DFT results

pyroxmangite (MnSiO3) [P-1], (100) surface, ending in O (out of MnO3) over Mn (out of MnO), O (out of MnO), MnO2 (out of MnO3) and Si | r2SCAN+U | specific surface energy: 0.96 J/m^2
CdO5Zn4 [I-4m2], Li_Cd defect | HSE06 (remark: further charges may be stable) | trap level Et − Ev (+/0): 0.00 eV | trap depth Ec − Et (+/0): 1.88 eV | trap level Et − Ev (0/−): 0.20 eV | trap depth Ec − Et (0/−): 1.69 eV
Cu2O [Pn-3m], Mg on Cu's site next to Zn on Cu's site | HSE06 | Eb for Fermi level at the valence band maximum (isolated defects minus complex): -0.26 eV
SbSiTe3 [R-3], (10-17) surface, top layer Te, then Te (out of SiTe), Si (out of SiTe), Sb, Te and Te, from the bulk band edges | r2SCAN+rVV10 | electron affinity: 4.07 eV
Sr3Fe2O5 [Immm], (011) surface, ending in half a plane of O over Fe, O and Sr, from the bulk band edges | r2SCAN+U | electron affinity: 2.95 eV
Au2S2Sr [I4_1/amd], Au_Sr defect | HSE06 | trap level Et − Ev (+/−): 0.65 eV | trap depth Ec − Et (+/−): 1.77 eV
FeAs2 [Pnnm], (110) surface, ending in As over As and 2 Fe | r²SCAN | electron work function: 4.58 eV
O3PbRb2 [Pnma], Cl_O defect, site 4c at 0.34 0.25 0.39 | r2SCAN with HSE06 band edges (remark: further charges may be stable) | unpaired electron count at charge +1: 0.00 | unpaired electron count at charge 0: 1
CdBeTe2 [I-42d], interstitial Te | r2SCAN+rVV10 with HSE06 band edges | zero-phonon energy for electron capture at a centre of charge +1: 2.34 eV | Franck–Condon shift for electron capture at charge +1: 0.16 eV | average phonon energy for electron capture in charge state +1: 28 meV | lower bound on the electron–phonon coupling strength (Huang–Rhys S) for electron capture at defect charge +1: 5.7 | classical ΔEb for nonradiative electron capture at charge +1: 7.48 eV | photoluminescence peak energy for radiative recombination of a conduction-band electron with the defect in charge state +1: 2.18 eV
Mg6TiO8 [Fm-3m], F on O's site, site 24e at 0.23 0 0, in the growth that favours it most | r2SCAN with HSE06 band edges | formation energy (EF = Eg/2): -0.67 eV
AgInSeTe [I2_12_12_1], (101) surface, top layer Te, then In and, on the other side, top layer Ag, then Se | r2SCAN+rVV10 | average surface energy of the two slab faces: 0.43 J/m^2 | half the trace of the mean surface stress tensor (tensile positive): 0.1 N/m
GaHgSbTe [R3m], (10-11) surface, top layer Te, then Ga and, on the other side, top layer Hg, then Sb | r2SCAN+rVV10 | average surface energy of the two slab faces: 0.54 J/m^2 | half the trace of the mean surface stress tensor (tensile positive): 0.4 N/m
LaRh6Ge4 [P-6m2], (10-10) surface, ending in Rh over 2 Ge | r²SCAN | electron work function: 4.48 eV
AgBa2Sb [Fm-3m], V_Ag defect | HSE06 | trap level Et − Ev (+/0): 0.48 eV | trap depth Ec − Et (+/0): 0.00 eV
alpha-AlCl4Cu, Mg_Al defect | r2SCAN with HSE06 band edges (remark: further charges may be stable) | zero-phonon energy for electron capture at a centre of charge 0: 3.05 eV | Franck–Condon shift for electron capture at charge 0: 0.37 eV | average phonon energy for electron capture in charge state 0: 43 meV | lower bound on the electron–phonon coupling strength (Huang–Rhys S) for electron capture at defect charge 0: 8.6 | classical ΔEb for nonradiative electron capture at charge 0: 4.85 eV | photoluminescence peak energy for radiative recombination of a conduction-band electron with the defect in charge state 0: 2.68 eV
FePRe [Pnma], (100) surface, top layer P, then Fe | r²SCAN | scalar surface stress ½ Tr f (positive if tensile): 2.3 N/m